Simulation summary

DFT (PBEsol) gives MnCoGa₂ [No. 139] a DOS within ~0.4 eV of EF of 0.678 states/eV per atom and a maximum local spin moment of 2.541 μB.
DFT (PBE) predicts that the neutral As self-interstitial in trisilver arsenide (Ag₃As) [No. 194] (simulation box of 24 atoms) has a DOS within ~0.4 eV of EF of 0.323 states/eV per atom.
optB86b-vdW predicts that neutral Hf on the Ti site (site 2 of 2) in HfTi₂TaSi₈ [No. 6] (simulation box of 24 atoms) has a DOS within ~0.4 eV of EF of 0.360 states/eV per atom.
DFT (r2SCAN) predicts that C substituting for N (site 1 of 5) in HfZr3TiN5 [R3m] (6.67% C) has a DOS within ~0.4 eV of EF of 0.334 states/eV per atom.